Computed values

LDA gives tetragonal AgAl5 (P4/mmm, #123) a density of states N(E) averaged over approximately E_F ± 0.4 eV of 0.364 states/eV per atom.
OFR2 gives a neutral Rh vacancy (8-fold site) in rhombohedral Hf3Rh4In (R-3m, #166) (32-site supercell) a density of states N(E) averaged over approximately E_F ± 0.4 eV of 0.632 states/eV per atom.
LDA gives ScTa5Nb3 (Imm2) a density of states N(E) averaged over approximately E_F ± 0.4 eV of 1.384 states/eV per atom.
r²SCAN+rVV10 gives a neutral Ag interstitial in SrMg3Ag2 (P6/mmm) (36-atom cell) a density of states N(E) averaged over approximately E_F ± 0.4 eV of 0.475 states/eV per atom.
r²SCAN predicts that orthorhombic HfTi3Pt6 (Amm2, #38) has a density of states N(E) averaged over approximately E_F ± 0.4 eV of 0.590 states/eV per atom and an enthalpy of mixing ΔH_mix from the I4/mmm end members Hf2Pt3 and Ti2Pt3 of 7.951 meV per atom.
r²SCAN predicts that an I-on-Cl substitution in monoclinic Rb2WF4Cl2 (C2/m, #12) (1/8 substitution) has a density of states N(E) averaged over approximately E_F ± 0.4 eV of 0.623 states/eV per atom.
HSE gives YPtAs (P63/mmc) a density of states N(E) averaged over approximately E_F ± 0.4 eV of 0.193 states/eV per atom.
HISS predicts that a neutral Ni antisite on the Zn site (site 3 of 3) in orthorhombic Ni4AuZn3 (Pmma, #51) (32-site supercell) has a density of states N(E) averaged over approximately E_F ± 0.4 eV of 0.314 states/eV per atom.
vdW-DF-C09 predicts that monoclinic RuRh4 (C2/m, #12) has a density of states N(E) averaged over approximately E_F ± 0.4 eV of 1.229 states/eV per atom.
HSE gives a Zn-on-Au substitution in orthorhombic LaAuCuGa2 (Cmme, #67) (1/6 substitution) a density of states N(E) averaged over approximately E_F ± 0.4 eV of 0.428 states/eV per atom.
GGA-PBEsol predicts that a Mg-on-In substitution in trigonal Hf2Pd3In (P-3m1, #164) (1/6 substitution) has a density of states N(E) averaged over approximately E_F ± 0.4 eV of 0.644 states/eV per atom.
TM predicts that orthorhombic In3GaN2As2 (Cmm2, #35) has a density of states N(E) averaged over approximately E_F ± 0.4 eV of 0.151 states/eV per atom.